Within ωB97M-V/SMD//B3LYP-D4 with no outer waters, [TeF5(OH)]2- in aqueous media (geometry: distorted octahedral, multiplicity: 1) is found to have a partial charge on Te from IAO population analysis of 2.25 e, a mean IAO ligand charge ⟨q(F)⟩ of -0.74 e, a hydroxo ligand charge q(OH) from IAO population analysis of -0.53 e and a highest IAO charge on any H atom of 0.393 e.
Within ωB97M-V/SMD//B3LYP-D4 with no outer waters, [TeO2(C2H4NO2)2(OH)]− in water (distorted octahedral, singlet, ligand bound by 2 amine N and 1 carboxyl O; ligand, in any protonation state: glycinate) is found to have a partial charge on Te from IAO population analysis of 2.64 e, a mean intrinsic atomic orbital charge per glycinate ligand of -0.45 e, an IAO atomic charge averaged over the oxo O atoms of -1.12 e, a hydroxo ligand charge q(OH) from IAO population analysis of -0.49 e and a highest IAO charge on any H atom of 0.412 e.